Simulation summary

zirconium nitride chloride/antimony telluride bilayer by r²SCAN+rVV10 => E_bind 12.6 meV Å⁻², interlayer distance 3.55 angstrom, potential step due to the interface dipole -0.0516 eV
PtSeTe/tungsten disulfide bilayer by r²SCAN+rVV10 => E_bind 15.8 meV Å⁻², interlayer distance 3.63 angstrom, potential step due to the interface dipole -0.0796 eV